| Formula | Space group | Theory | Calculated band gap [eV] |
|---|---|---|---|
| MgMnGe₂O₆ | C2/c, no. 15 | hybrid DFT (HSE06) | 3.06 |